First-principles data

At the PBEsol level, Au1 Cu3 Ge4 (space group P2/m) shows a D(E) averaged from about 0.2 eV below to about 0.2 eV above E<sub>F</sub> of 0.332 states/eV per atom.